Relaxed structures from a DFT study of Te on P's site at the Ga core of the Lomer edge dislocation in GaP (F-43m)

They can include metastable forms and reference structures, such as a clean host or a free molecule. Learned potentials proposed many of the starting structures, and made any amorphous part.

The defect in the dipole's cell (Ga280P279Te, charge +1), relaxed in r2SCAN:
560
Lattice="19.1433 -19.3605 -1.9294 19.1434 19.3605 1.9258 0 0 15.4207" pbc="T T T"
Ga 19.171 -17.303 -0.002
P 17.367 -15.87 -0.002
P 21.184 -15.918 -0.002
Ga 19.663 -11.774 -0.002
Ga 23.496 -11.803 -0.003
Ga 15.923 -11.685 0.004
Ga 12.148 -11.514 0
P 25.493 -10.455 -0.003
P 21.596 -10.388 -0.002
P 10.207 -10.259 0
P 14.089 -10.282 0.012
P 17.826 -10.34 0
Ga 8.27 -6.418 0.011
Ga 12.144 -6.418 0.011
Ga 15.885 -6.313 0.001
Ga 19.6 -6.223 -0.002
Ga 23.454 -6.209 -0.003
Ga 27.38 -6.126 -0.003
Ga 31.321 -6.126 -0.003
P 6.448 -5.023 0.008
P 13.966 -5.023 0.007
P 17.663 -4.84 -0.001
P 21.472 -4.827 -0.002
P 25.356 -4.771 -0.003
P 33.345 -4.771 -0.003
P 29.351 -4.656 -0.003
Ga 8.991 -1.144 0.028
Ga 11.423 -1.144 0.028
Ga 5.317 -0.784 0.002
Ga 15.096 -0.784 0.001
Ga 1.466 -0.713 0.001
Ga 18.948 -0.713 -0.001
Ga 22.832 -0.67 -0.002
Ga 35.87 -0.67 -0.003
Ga 26.782 -0.577 -0.003
Ga 31.92 -0.577 -0.003
P 10.207 -5.194 0.063
P 18.787 -18.648 1.925
Ga 21.399 -14.552 1.926
Ga 17.589 -14.515 1.927
P 23.404 -13.196 1.925
P 19.545 -13.141 1.926
P 15.842 -13.004 1.93
Ga 10.207 -8.968 1.928
Ga 14.079 -8.976 1.93
Ga 17.831 -9 1.927
Ga 21.602 -8.999 1.925
Ga 25.486 -9.024 1.925
Ga 29.351 -9.032 1.925
P 8.266 -7.716 1.93
P 12.148 -7.716 1.93
P 15.952 -7.627 1.928
P 19.693 -7.591 1.926
P 23.532 -7.612 1.925
P 27.418 -7.563 1.925
Ga 6.572 -3.706 1.933
Ga 13.842 -3.706 1.933
Ga 17.469 -3.482 1.927
Ga 21.288 -3.453 1.926
Ga 25.224 -3.373 1.925
Ga 33.477 -3.374 1.924
Ga 29.351 -3.225 1.925
P 8.451 -2.423 1.93
P 11.962 -2.423 1.931
P 4.914 -2.124 1.929
P 15.5 -2.123 1.927
P 19.286 -2.064 1.926
P 23.145 -2.033 1.925
P 35.556 -2.033 1.924
P 27.152 -1.929 1.925
P 31.549 -1.928 1.924
Ga 7.857 1.853 1.934
Ga 12.558 1.853 1.934
Ga 3.885 2.018 1.928
Ga 16.529 2.018 1.927
Ga 20.387 2.058 1.926
Ga 24.173 2.116 1.926
Ga 34.529 2.116 1.924
Ga 27.7 2.572 1.925
Ga 31.001 2.572 1.925
P 10.207 2.994 1.929
P 5.986 3.341 1.93
P 14.428 3.341 1.93
P 18.374 3.442 1.926
P 22.191 3.489 1.926
P 25.757 3.768 1.925
P 32.944 3.768 1.925
P 29.351 4.118 1.925
Ga 8.269 7.42 1.927
Ga 12.145 7.42 1.926
Ga 16.062 7.557 1.925
Ga 19.896 7.586 1.926
Ga 23.635 7.675 1.93
Ga 27.409 7.846 1.926
P 10.207 8.885 1.926
P 14.064 8.905 1.926
P 17.962 8.972 1.926
P 21.732 9.021 1.927
P 25.468 9.078 1.939
Ga 23.673 13.047 1.928
Ga 19.957 13.137 1.926
Ga 16.104 13.151 1.926
P 18.085 14.534 1.926
P 21.894 14.52 1.927
Ga 10.207 -3.873 1.961
Ga 19.172 -17.304 3.853
P 17.368 -15.874 3.853
P 21.184 -15.919 3.853
Ga 19.661 -11.774 3.853
Ga 23.495 -11.802 3.853
Ga 15.916 -11.677 3.854
Ga 12.148 -11.511 3.854
P 25.493 -10.455 3.853
P 21.594 -10.388 3.853
P 10.207 -10.259 3.854
P 14.082 -10.27 3.854
P 17.824 -10.339 3.854
Ga 8.285 -6.419 3.855
Ga 12.129 -6.419 3.854
Ga 15.877 -6.308 3.854
Ga 19.597 -6.222 3.853
Ga 23.452 -6.209 3.853
Ga 27.38 -6.126 3.852
Ga 31.322 -6.126 3.852
P 10.207 -5.178 3.854
P 6.457 -5.023 3.854
P 13.957 -5.023 3.854
P 17.66 -4.839 3.853
P 21.471 -4.827 3.853
P 25.356 -4.771 3.852
P 33.345 -4.771 3.852
P 29.351 -4.656 3.852
Ga 8.995 -1.174 3.854
Ga 11.418 -1.174 3.854
Ga 5.322 -0.782 3.855
Ga 15.092 -0.782 3.853
Ga 1.467 -0.714 3.855
Ga 18.947 -0.714 3.853
Ga 22.831 -0.671 3.853
Ga 35.87 -0.671 3.852
Ga 26.781 -0.578 3.852
Ga 31.92 -0.578 3.852
P 7.423 0.525 3.854
P 12.991 0.525 3.854
P 3.517 0.67 3.855
P 16.897 0.67 3.853
P 20.77 0.712 3.853
P 24.657 0.784 3.853
P 34.045 0.785 3.851
P 28.231 1.292 3.852
P 30.471 1.292 3.852
Ga 10.207 4.462 3.854
Ga 6.149 4.727 3.854
Ga 14.265 4.727 3.854
Ga 18.159 4.809 3.854
Ga 21.969 4.845 3.855
Ga 25.657 5.088 3.853
Ga 33.045 5.088 3.852
Ga 29.351 5.362 3.853
P 8.247 5.976 3.854
P 12.167 5.976 3.854
P 16.153 6.164 3.854
P 20.013 6.219 3.854
P 23.716 6.356 3.856
P 27.418 6.567 3.854
P 31.284 6.567 3.853
Ga 14.072 10.336 3.854
Ga 17.955 10.361 3.854
Ga 21.727 10.361 3.854
Ga 25.478 10.384 3.857
P 16.025 11.748 3.854
P 23.606 11.733 3.855
P 12.14 11.798 3.854
P 19.864 11.769 3.854
Ga 18.27 15.908 3.854
Ga 22.088 15.879 3.854
P 20.271 17.297 3.853
Ga 10.207 -3.873 5.747
P 18.786 -18.647 5.781
Ga 21.4 -14.553 5.78
Ga 17.59 -14.515 5.779
P 23.407 -13.2 5.78
P 19.545 -13.141 5.78
P 15.842 -13.005 5.778
Ga 10.207 -8.968 5.781
Ga 14.079 -8.976 5.777
Ga 17.831 -9 5.78
Ga 21.602 -8.998 5.78
Ga 25.486 -9.024 5.78
Ga 29.351 -9.032 5.78
P 8.266 -7.716 5.779
P 12.147 -7.716 5.778
P 15.952 -7.627 5.779
P 19.693 -7.591 5.78
P 23.532 -7.612 5.78
P 27.418 -7.562 5.78
Ga 6.572 -3.706 5.776
Ga 13.842 -3.706 5.775
Ga 17.469 -3.482 5.78
Ga 21.288 -3.453 5.78
Ga 25.224 -3.373 5.78
Ga 33.477 -3.373 5.78
Ga 29.351 -3.225 5.78
P 8.451 -2.423 5.778
P 11.962 -2.423 5.779
P 4.914 -2.124 5.781
P 15.5 -2.123 5.78
P 19.286 -2.064 5.781
P 23.145 -2.033 5.78
P 35.556 -2.032 5.779
P 27.152 -1.928 5.78
P 31.549 -1.928 5.78
Ga 7.857 1.853 5.774
Ga 12.558 1.853 5.774
Ga 3.886 2.018 5.781
Ga 16.529 2.018 5.78
Ga 20.386 2.056 5.78
Ga 24.173 2.115 5.78
Ga 34.529 2.116 5.779
Ga 27.7 2.571 5.78
Ga 31.002 2.571 5.78
P 10.207 2.994 5.78
P 5.986 3.341 5.779
P 14.428 3.341 5.778
P 18.374 3.442 5.781
P 22.19 3.486 5.781
P 25.757 3.767 5.78
P 32.944 3.768 5.78
P 29.351 4.116 5.78
Ga 8.269 7.42 5.782
Ga 12.145 7.42 5.782
Ga 16.063 7.558 5.782
Ga 19.897 7.586 5.781
Ga 23.641 7.683 5.78
Ga 27.41 7.849 5.78
P 10.207 8.885 5.782
P 14.065 8.906 5.782
P 17.963 8.972 5.782
P 21.734 9.021 5.781
P 25.475 9.09 5.78
Ga 19.96 13.138 5.781
Ga 23.68 13.052 5.78
Ga 16.106 13.151 5.782
P 18.087 14.534 5.781
P 21.897 14.521 5.781
P 10.207 -5.195 7.644
Ga 19.171 -17.303 7.708
P 17.367 -15.871 7.708
P 21.185 -15.919 7.708
Ga 19.663 -11.775 7.708
Ga 23.496 -11.804 7.708
Ga 15.923 -11.685 7.704
Ga 12.148 -11.514 7.708
P 25.494 -10.456 7.708
P 21.596 -10.389 7.707
P 10.207 -10.259 7.708
P 14.089 -10.282 7.695
P 17.826 -10.34 7.707
Ga 8.27 -6.419 7.698
Ga 12.145 -6.418 7.697
Ga 15.885 -6.313 7.706
Ga 19.6 -6.223 7.708
Ga 23.454 -6.209 7.708
Ga 27.38 -6.126 7.708
Ga 31.321 -6.126 7.707
P 6.448 -5.023 7.701
P 13.966 -5.023 7.7
P 17.663 -4.84 7.707
P 21.472 -4.827 7.708
P 25.356 -4.77 7.708
P 33.345 -4.771 7.707
P 29.351 -4.656 7.707
Ga 8.991 -1.143 7.681
Ga 11.423 -1.143 7.682
Ga 5.317 -0.784 7.707
Ga 15.096 -0.784 7.706
Ga 1.466 -0.713 7.709
Ga 18.948 -0.713 7.708
Ga 22.831 -0.671 7.708
Ga 35.87 -0.67 7.706
Ga 26.782 -0.578 7.708
Ga 31.92 -0.577 7.707
P 7.412 0.541 7.701
P 13.002 0.541 7.7
P 3.516 0.67 7.71
P 16.898 0.671 7.708
P 20.771 0.713 7.708
P 24.657 0.784 7.708
P 34.045 0.785 7.707
P 28.231 1.292 7.708
P 30.471 1.292 7.708
Ga 10.207 4.46 7.708
Ga 6.153 4.72 7.71
Ga 14.262 4.72 7.709
Ga 18.158 4.808 7.709
Ga 21.968 4.845 7.707
Ga 25.656 5.088 7.707
Ga 33.045 5.088 7.707
Ga 29.351 5.361 7.707
P 8.248 5.974 7.709
P 12.166 5.973 7.709
P 16.15 6.16 7.709
P 20.013 6.219 7.708
P 23.716 6.356 7.704
P 27.417 6.567 7.706
P 31.284 6.567 7.706
Ga 14.071 10.336 7.709
Ga 17.955 10.361 7.709
Ga 21.727 10.361 7.707
Ga 25.478 10.384 7.704
P 16.025 11.748 7.709
P 23.606 11.733 7.706
P 12.14 11.798 7.709
P 19.864 11.769 7.708
Ga 18.27 15.908 7.708
Ga 22.088 15.879 7.707
P 20.271 17.297 7.708
Ga 10.206 -3.736 9.389
P 18.787 -18.647 9.636
Ga 21.4 -14.552 9.636
Ga 17.589 -14.512 9.636
P 23.407 -13.2 9.635
P 19.545 -13.141 9.636
P 15.841 -13.001 9.636
Ga 10.207 -8.982 9.643
Ga 14.101 -9.002 9.619
Ga 17.836 -9.002 9.635
Ga 21.605 -9 9.635
Ga 25.488 -9.025 9.635
Ga 29.351 -9.032 9.635
P 8.251 -7.745 9.607
P 12.163 -7.745 9.606
P 15.956 -7.628 9.635
P 19.697 -7.592 9.635
P 23.534 -7.613 9.635
P 27.419 -7.563 9.635
Ga 6.564 -3.713 9.618
Ga 13.849 -3.713 9.618
Ga 17.475 -3.482 9.634
Ga 21.291 -3.453 9.635
Ga 25.225 -3.373 9.635
Ga 33.476 -3.374 9.635
Ga 29.351 -3.225 9.635
P 8.416 -2.381 9.616
P 11.997 -2.382 9.616
P 4.91 -2.126 9.637
P 15.503 -2.125 9.636
P 19.289 -2.062 9.635
P 23.147 -2.032 9.635
P 35.554 -2.032 9.634
P 27.153 -1.928 9.635
P 31.549 -1.928 9.635
Ga 7.862 1.844 9.636
Ga 12.552 1.844 9.636
Ga 3.886 2.016 9.638
Ga 16.528 2.016 9.636
Ga 20.386 2.057 9.636
Ga 24.173 2.116 9.636
Ga 34.529 2.116 9.634
Ga 27.7 2.572 9.635
Ga 31.001 2.572 9.635
P 10.207 2.991 9.636
P 5.99 3.335 9.638
P 14.424 3.335 9.637
P 18.373 3.441 9.636
P 22.191 3.489 9.636
P 25.757 3.768 9.635
P 32.945 3.768 9.634
P 29.351 4.118 9.635
Ga 8.27 7.419 9.637
Ga 12.145 7.419 9.637
Ga 16.061 7.556 9.636
Ga 19.895 7.586 9.635
Ga 23.634 7.675 9.63
Ga 27.409 7.846 9.634
P 10.207 8.884 9.637
P 14.064 8.905 9.636
P 17.961 8.971 9.636
P 21.732 9.021 9.634
P 25.468 9.078 9.622
Ga 23.673 13.047 9.633
Ga 19.957 13.137 9.636
Ga 16.104 13.151 9.637
P 18.085 14.534 9.636
P 21.894 14.52 9.635
Ga 25.457 10.359 11.546
Ga 19.171 -17.303 11.564
P 17.367 -15.871 11.563
P 21.185 -15.919 11.563
Ga 19.662 -11.774 11.563
Ga 23.496 -11.804 11.563
Ga 15.919 -11.68 11.564
Ga 12.154 -11.517 11.564
P 25.494 -10.456 11.563
P 21.596 -10.389 11.563
P 10.207 -10.269 11.565
P 14.085 -10.27 11.564
P 17.825 -10.339 11.564
Ga 8.069 -6.558 11.566
Ga 12.344 -6.558 11.564
Ga 15.92 -6.313 11.564
Ga 19.614 -6.225 11.563
Ga 23.459 -6.21 11.563
Ga 27.381 -6.126 11.563
Ga 31.32 -6.126 11.563
Te 10.206 -5.15 11.564
P 6.403 -5.004 11.564
P 14.01 -5.004 11.564
P 17.687 -4.836 11.564
P 21.481 -4.826 11.563
P 25.359 -4.77 11.563
P 33.342 -4.771 11.563
P 29.351 -4.656 11.563
Ga 8.999 -1.18 11.565
Ga 11.415 -1.181 11.565
Ga 5.32 -0.786 11.565
Ga 15.093 -0.786 11.564
Ga 1.466 -0.714 11.565
Ga 18.947 -0.714 11.564
Ga 22.831 -0.671 11.563
Ga 35.87 -0.67 11.562
Ga 26.782 -0.577 11.563
Ga 31.92 -0.577 11.562
P 7.427 0.52 11.565
P 12.987 0.52 11.564
P 3.518 0.669 11.565
P 16.895 0.669 11.564
P 20.77 0.713 11.563
P 24.657 0.784 11.563
P 34.045 0.785 11.562
P 28.231 1.293 11.563
P 30.471 1.293 11.563
Ga 10.207 4.458 11.564
Ga 6.153 4.72 11.565
Ga 14.262 4.72 11.564
Ga 18.158 4.808 11.564
Ga 21.969 4.847 11.564
Ga 25.655 5.087 11.562
Ga 33.046 5.088 11.562
Ga 29.351 5.363 11.563
P 8.248 5.973 11.565
P 12.166 5.973 11.564
P 16.15 6.16 11.564
P 20.012 6.22 11.564
P 23.717 6.36 11.562
P 27.416 6.567 11.562
P 31.285 6.567 11.561
Ga 14.07 10.336 11.564
Ga 17.952 10.359 11.564
Ga 21.722 10.359 11.562
P 16.023 11.747 11.564
P 23.601 11.732 11.561
P 12.139 11.798 11.564
P 19.86 11.768 11.563
Ga 18.267 15.908 11.564
Ga 22.081 15.878 11.562
P 20.267 17.298 11.563
P 18.786 -18.647 13.492
Ga 21.399 -14.552 13.491
Ga 17.589 -14.512 13.491
P 23.407 -13.2 13.49
P 19.545 -13.14 13.491
P 15.841 -13.001 13.492
Ga 10.207 -8.983 13.487
Ga 14.101 -9.002 13.509
Ga 17.836 -9.002 13.493
Ga 21.605 -9 13.491
Ga 25.488 -9.025 13.49
Ga 29.351 -9.032 13.49
P 8.251 -7.745 13.524
P 12.163 -7.745 13.523
P 15.956 -7.628 13.493
P 19.697 -7.592 13.492
P 23.534 -7.613 13.491
P 27.419 -7.563 13.49
Ga 6.564 -3.713 13.511
Ga 13.85 -3.714 13.51
Ga 17.476 -3.482 13.493
Ga 21.291 -3.453 13.491
Ga 25.225 -3.373 13.491
Ga 33.476 -3.374 13.49
Ga 29.351 -3.225 13.49
P 8.415 -2.382 13.513
P 11.998 -2.382 13.514
P 4.91 -2.125 13.493
P 15.504 -2.125 13.492
P 19.29 -2.062 13.492
P 23.147 -2.032 13.491
P 35.554 -2.032 13.49
P 27.153 -1.928 13.491
P 31.549 -1.928 13.49
Ga 7.862 1.843 13.493
Ga 12.552 1.843 13.492
Ga 3.886 2.016 13.493
Ga 16.528 2.016 13.491
Ga 20.387 2.058 13.491
Ga 24.173 2.116 13.491
Ga 34.529 2.116 13.49
Ga 27.7 2.572 13.49
Ga 31.002 2.572 13.49
P 10.207 2.991 13.493
P 5.99 3.335 13.491
P 14.424 3.334 13.491
P 18.373 3.441 13.491
P 22.191 3.489 13.491
P 25.757 3.768 13.49
P 32.945 3.769 13.49
P 29.351 4.118 13.49
Ga 8.27 7.419 13.492
Ga 12.145 7.419 13.492
Ga 16.062 7.556 13.491
Ga 19.896 7.586 13.491
Ga 23.639 7.681 13.491
Ga 27.404 7.843 13.49
P 10.207 8.884 13.492
P 14.064 8.905 13.492
P 17.962 8.971 13.492
P 21.733 9.022 13.491
P 25.473 9.091 13.491
Ga 23.638 13.048 13.49
Ga 19.943 13.135 13.491
Ga 16.099 13.15 13.492
P 18.076 14.534 13.492
P 21.87 14.524 13.491
Ga 10.207 -3.735 13.737
P 7.412 0.54 15.429
P 13.002 0.541 15.428
P 3.515 0.671 15.421
P 16.898 0.671 15.419
P 20.771 0.713 15.419
P 24.657 0.784 15.419
P 34.044 0.785 15.417
P 28.231 1.293 15.418
P 30.471 1.293 15.418
Ga 10.207 4.46 15.421
Ga 6.153 4.72 15.42
Ga 14.262 4.719 15.419
Ga 18.159 4.808 15.419
Ga 21.97 4.847 15.419
Ga 25.655 5.087 15.419
Ga 33.046 5.088 15.418
Ga 29.351 5.362 15.418
P 8.248 5.973 15.42
P 12.166 5.973 15.42
P 16.151 6.16 15.419
P 20.013 6.22 15.419
P 23.717 6.36 15.419
P 27.416 6.567 15.419
P 31.285 6.567 15.419
Ga 14.07 10.336 15.419
Ga 17.953 10.36 15.419
Ga 21.722 10.359 15.42
Ga 25.457 10.358 15.435
P 16.024 11.747 15.419
P 23.602 11.733 15.42
P 12.139 11.798 15.42
P 19.86 11.769 15.42
Ga 18.267 15.908 15.419
Ga 22.081 15.878 15.421
P 20.267 17.298 15.42
